Calculated properties

Calculations on the neutral point defect Ag_i in Ag6TeO8 (space group R-3, No. 148) (cell size N_atoms = 30) with mBEEF yield a density of electronic states g(E) within roughly 0.4 eV on either side of the Fermi level of 0.326 states/eV per atom. With HSE06, we obtain for the Hf-Cu-Zn compound Hf3CuZn8 (space group Cm, No. 8) a density of electronic states g(E) within roughly 0.4 eV on either side of the Fermi level of 0.476 states/eV per atom.